Calculated properties

An O atom (bonded to 1 In, 1 Ga and 1 Zn; 3.85 Å from the defect) at interstitial H (charge -1; as a hydroxyl; nearest metals Ga at 2.3 Å, Zn at 2.4 Å, In at 3.0 Å, Ga at 3.1 Å and In at 3.1 Å) in amorphous indium gallium zinc oxide with an atomic ratio of In:Ga:Zn = 1:1:2 was studied in LAK on r2SCAN geometries (remark: such values missed their lab check; a learned potential made the glass; it may ionize in a larger cell; metals trap two of the electrons, and in HSE06 such forms are almost never as stable as charge +1), where its ¹⁷O NMR quadrupolar coupling parameter C_Q equals 3.50 MHz.

An O atom (neighbours Ga at 1.87 Å (which has 4 O), Ga at 1.93 Å (4 O), Ga at 1.94 Å (5 O); 2.69 Å from the defect) at an O vacancy (charge +2; the missing O was bonded to 1 In, 2 Ga and 1 Zn; nearest metals Zn at 2.2 Å, Ga at 2.3 Å, Ga at 2.3 Å, In at 2.5 Å and Ga at 3.3 Å) in amorphous indium gallium zinc oxide with an atomic ratio of In:Ga:Zn = 2:3:1 was studied in DFT-r2SCAN (remark: such values missed their lab check; a learned potential made the glass; includes a lasting rearrangement of the glass), where its ¹⁷O NMR quadrupolar coupling parameter C_Q equals 5.42 MHz and its quadrupolar asymmetry parameter η_Q equals 0.59.

An O atom (bonded to 3 Ga; 3.19 Å from the defect) at an O vacancy (charge 0; the missing O was bonded to 2 Ga and 1 Zn; nearest metals Ga at 1.6 Å, Ga at 1.7 Å, Zn at 2.6 Å, Ga at 3.0 Å and Ga at 3.3 Å) in amorphous gallium zinc oxide with an atomic Ga:Zn ratio of 5:1 was studied in HSE06 on r2SCAN geometries (remark: such values missed their lab check; a learned potential made the glass), where its ¹⁷O NMR quadrupolar coupling parameter C_Q equals 5.75 MHz.

Within LAK on r2SCAN geometries, an O atom (bonded to 1 Ga and 3 Zn; 2.69 Å from the defect) at an O vacancy (charge +2; the missing O was bonded to 1 Ga and 2 Zn; nearest metals Ga at 2.4 Å, Zn at 2.7 Å, Zn at 2.7 Å, Zn at 2.7 Å and Zn at 2.8 Å) in amorphous gallium zinc oxide with an atomic Ga:Zn ratio of 1:5 (remark: such values missed their lab check; a learned potential made the glass) is found to have a ¹⁷O NMR quadrupolar coupling parameter C_Q of -2.34 MHz.

An O atom (bonded to 2 Ga and 1 Zn at 1.85 to 2.12 Å) in amorphous In-Ga-Zn oxide (In:Ga:Zn = 3:2:1) (defect-free, quenched sample 3) was studied in r2SCAN with semicore states (remark: such values missed their lab check; a learned potential made the glass; the sign means little, as η is near 1), where its ¹⁷O NMR quadrupolar coupling parameter C_Q equals -5.17 MHz.

Within LAK on r2SCAN geometries, an O atom (bonded to 3 Ga at 1.86 to 1.88 Å) (the higher in coupling of 2 such) in amorphous indium gallium zinc oxide with an atomic ratio of In:Ga:Zn = 1:4:1 (quenched structure 4, no defects) (remark: such values missed their lab check; a learned potential made the glass) is found to have a ¹⁷O NMR quadrupolar coupling parameter C_Q of 6.11 MHz.

Within DFT-r2SCAN, an O atom (bonded to 1 In and 3 Zn; 2.97 Å from the defect) at interstitial H (charge -1; as H on metal; nearest metals Zn at 1.7 Å, Zn at 1.8 Å, Zn at 2.9 Å, Zn at 2.9 Å and In at 3.1 Å) in amorphous indium gallium zinc oxide with an atomic ratio of In:Ga:Zn = 5:1:6 (remark: such values missed their lab check; a learned potential made the glass; usually not the lowest form at this charge) is found to have a ¹⁷O NMR quadrupolar coupling parameter C_Q of 2.74 MHz and a quadrupolar asymmetry parameter η_Q of 0.77.

An O atom (bonded to 2 In and 2 Zn; 2.92 Å from the defect) at an O vacancy holding one H (charge +1; as H on metal; the missing O was bonded to 1 In and 3 Zn; nearest metals Zn at 1.7 Å, Zn at 2.0 Å, Zn at 2.3 Å, In at 2.8 Å and In at 3.1 Å) in amorphous indium zinc oxide with an atomic In:Zn ratio of 1:2 was studied in DFT-r2SCAN (remark: such values missed their lab check; a learned potential made the glass; includes a lasting rearrangement of the glass; the sign means little, as η is near 1), where its ¹⁷O NMR quadrupolar coupling parameter C_Q equals 2.75 MHz and its quadrupolar asymmetry parameter η_Q equals 0.95.

An O atom (bonded to 1 In and 3 Zn at 1.93 to 2.29 Å) in amorphous indium zinc oxide with an atomic In:Zn ratio of 1:1 (quenched structure 5, no defects) was studied in LAK on r2SCAN geometries (remark: such values missed their lab check; a learned potential made the glass), where its ¹⁷O NMR quadrupolar coupling parameter C_Q equals -2.51 MHz.

Within LAK on r2SCAN geometries, an O atom (bonded to 3 In and 1 Ga at 2.04 to 2.22 Å) in amorphous indium gallium oxide with an atomic In:Ga ratio of 3:1 (quenched structure 5, no defects) (remark: such values missed their lab check; a learned potential made the glass) is found to have a ¹⁷O NMR quadrupolar coupling parameter C_Q of 2.60 MHz.

Within HSE06 on r2SCAN geometries, an O atom (bonded to 3 Ga; 2.90 Å from the defect) at interstitial H (charge -1; as H on metal; nearest metals Ga at 1.5 Å, Ga at 2.5 Å, Ga at 2.8 Å, Ga at 3.0 Å and Ga at 3.1 Å) in amorphous gallium zinc oxide with an atomic Ga:Zn ratio of 2:1 (remark: such values missed their lab check; a learned potential made the glass; usually not the lowest form at this charge) is found to have a ¹⁷O NMR quadrupolar coupling parameter C_Q of 5.63 MHz.

An O atom (bonded to 1 Ga and 3 Zn; 3.06 Å from the defect) at an O vacancy (charge +2; the missing O was bonded to 1 In and 3 Zn; nearest metals Zn at 2.0 Å, Zn at 2.0 Å, In at 2.4 Å, Zn at 2.5 Å and Zn at 2.9 Å) in amorphous indium gallium zinc oxide with an atomic ratio of In:Ga:Zn = 1:3:6 was studied in LAK on r2SCAN geometries (remark: such values missed their lab check; a learned potential made the glass), where its ¹⁷O NMR quadrupolar coupling parameter C_Q equals -2.26 MHz.

Within HSE06 on r2SCAN geometries, an O atom (bonded to 2 In and 2 Zn; 3.80 Å from the defect) at an O vacancy (charge +2; the missing O was bonded to 3 In and 1 Zn; nearest metals In at 2.3 Å, Zn at 2.4 Å, In at 2.7 Å, In at 2.8 Å and In at 3.0 Å) in amorphous indium zinc oxide with an atomic In:Zn ratio of 2:1 (remark: such values missed their lab check; a learned potential made the glass; includes a lasting rearrangement of the glass) is found to have a ¹⁷O NMR quadrupolar coupling parameter C_Q of 2.92 MHz.

Within DFT-r2SCAN, an O atom (bonded to 2 In and 1 Ga; 3.46 Å from the defect) at an O vacancy with one H 3.5 Å away (charge -1; as H on metal; the missing O was bonded to 1 In and 3 Zn; the metals nearest to the vacant site are In at 1.6 Å, In at 1.8 Å, Zn at 2.0 Å, Zn at 3.6 Å and In at 3.9 Å) in amorphous InGaZnO4 cooled from the melt at 270 K/ps (remark: such values missed their lab check; a learned potential made the glass; metals trap two of the electrons, and in HSE06 such forms are almost never as stable as charge +1; includes a lasting rearrangement of the glass) is found to have a ¹⁷O NMR quadrupolar coupling parameter C_Q of 4.62 MHz and a quadrupolar asymmetry parameter η_Q of 0.49.

Within LAK on r2SCAN geometries, an O atom (bonded to 1 Ga and 2 Zn; 3.04 Å from the defect) at interstitial H (charge -1; as a hydroxyl; nearest metals Zn at 2.4 Å, Zn at 2.4 Å, Zn at 2.4 Å, Zn at 2.7 Å and Ga at 2.9 Å) in amorphous gallium zinc oxide with an atomic Ga:Zn ratio of 1:2 (remark: such values missed their lab check; a learned potential made the glass; it may ionize in a larger cell; metals trap two of the electrons, and in HSE06 such forms are almost never as stable as charge +1; includes a lasting rearrangement of the glass) is found to have a ¹⁷O NMR quadrupolar coupling parameter C_Q of 5.03 MHz.

Within DFT-r2SCAN, an O atom (of a hydroxyl; neighbours Ga at 1.87 Å (which has 4 O), In at 2.17 Å (6 O); H at 0.983 Å; 0.98 Å from the defect) at interstitial H (charge +1; as a hydroxyl; nearest metals Ga at 2.3 Å, In at 2.6 Å, In at 2.8 Å, Ga at 3.1 Å and In at 3.2 Å) in amorphous indium gallium zinc oxide with an atomic ratio of In:Ga:Zn = 2:1:1 (remark: such values missed their lab check; a learned potential made the glass; includes a lasting rearrangement of the glass) is found to have a ¹⁷O NMR quadrupolar coupling parameter C_Q of 6.43 MHz and a quadrupolar asymmetry parameter η_Q of 0.70.

An O atom (bonded to 3 Ga; 2.76 Å from the defect) at an O vacancy holding one H (charge +1; as H on metal; the missing O was bonded to 2 Ga and 1 Zn; nearest metals Ga at 1.6 Å, Zn at 2.6 Å, Ga at 2.7 Å, Ga at 2.9 Å and Ga at 3.1 Å) in amorphous indium gallium zinc oxide with an atomic ratio of In:Ga:Zn = 1:2:1 was studied in HSE06 on r2SCAN geometries (remark: such values missed their lab check; a learned potential made the glass), where its ¹⁷O NMR quadrupolar coupling parameter C_Q equals 6.03 MHz.

An O atom (bonded to 3 Zn; 2.94 Å from the defect) at interstitial H (charge +1; as a hydroxyl; nearest metals Zn at 2.3 Å, Zn at 2.4 Å, In at 2.7 Å, Zn at 2.9 Å and Zn at 3.2 Å) in amorphous indium zinc oxide with an atomic In:Zn ratio of 1:3 was studied in DFT-r2SCAN (remark: such values missed their lab check; a learned potential made the glass; includes a lasting rearrangement of the glass), where its ¹⁷O NMR quadrupolar coupling parameter C_Q equals -4.00 MHz and its quadrupolar asymmetry parameter η_Q equals 0.71.

Within HSE06 on r2SCAN geometries, an O atom (bonded to 3 Ga; 3.33 Å from the defect) at an O vacancy holding one H (charge +1; as H on metal; the missing O was bonded to 3 Ga; nearest metals Ga at 1.9 Å, Ga at 2.0 Å, Ga at 2.4 Å, Ga at 2.8 Å and Ga at 3.6 Å) in amorphous Ga2O3 (remark: such values missed their lab check; a learned potential made the glass) is found to have a ¹⁷O NMR quadrupolar coupling parameter C_Q of 6.43 MHz.

An O atom (neighbours Ga at 1.84 Å (which has 4 O), Ga at 1.89 Å (3 O), In at 2.48 Å (6 O); 2.78 Å from the defect) at interstitial H (charge -1; as H on metal; nearest metals Ga at 1.6 Å, Ga at 2.9 Å, In at 3.4 Å, In at 3.4 Å and Ga at 3.5 Å) in amorphous indium gallium oxide with an atomic In:Ga ratio of 1:5 was studied in LAK on r2SCAN geometries (remark: such values missed their lab check; a learned potential made the glass; usually not the lowest form at this charge), where its ¹⁷O NMR quadrupolar coupling parameter C_Q equals 4.87 MHz and its quadrupolar asymmetry parameter η_Q equals 0.35.

Within r2SCAN with semicore states, an O atom (bonded to 4 In at 2.15 to 2.28 Å) in amorphous indium gallium zinc oxide with an atomic ratio of In:Ga:Zn = 2:1:3 (quenched structure 3, no defects) (remark: such values missed their lab check; a learned potential made the glass) is found to have a ¹⁷O NMR quadrupolar coupling parameter C_Q of 0.92 MHz.

An O atom (bonded to 2 Ga and 2 Zn; 3.83 Å from the defect) at an O vacancy with one H 2.4 Å away (charge -1; as H on metal; the missing O was bonded to 1 Ga and 2 Zn; the metals nearest to the vacant site are Ga at 1.4 Å, Zn at 1.6 Å, Zn at 1.7 Å, Ga at 3.3 Å and Ga at 3.4 Å) in amorphous gallium zinc oxide with an atomic Ga:Zn ratio of 1:1 was studied in HSE06 on r2SCAN geometries (remark: such values missed their lab check; a learned potential made the glass; metals trap two of the electrons), where its ¹⁷O NMR quadrupolar coupling parameter C_Q equals -2.72 MHz.

An O atom (bonded to 1 In and 3 Zn at 1.94 to 2.33 Å) in amorphous In-Zn oxide (In:Zn = 1:5) (defect-free, quenched sample 6) was studied in r2SCAN with semicore states (remark: such values missed their lab check; a learned potential made the glass), where its ¹⁷O NMR quadrupolar coupling parameter C_Q equals -2.40 MHz.

An O atom (bonded to 1 In, 1 Ga and 2 Zn; 3.22 Å from the defect) at interstitial H (charge -1; as a hydroxyl; nearest metals Zn at 2.5 Å, In at 2.6 Å, Zn at 2.9 Å, In at 2.9 Å and Zn at 3.4 Å) in amorphous indium gallium zinc oxide with an atomic ratio of In:Ga:Zn = 1:1:4 was studied in LAK on r2SCAN geometries (remark: such values missed their lab check; a learned potential made the glass; metals trap two of the electrons, and in HSE06 such forms are almost never as stable as charge +1; includes a lasting rearrangement of the glass; the sign means little, as η is near 1), where its ¹⁷O NMR quadrupolar coupling parameter C_Q equals -1.79 MHz.